{"compound": "hexagonal CdCaGe", "space_group": "P-62m", "method": "PET-OMat-S (machine-learned potential)", "formation enthalpy [eV per atom]": -0.49}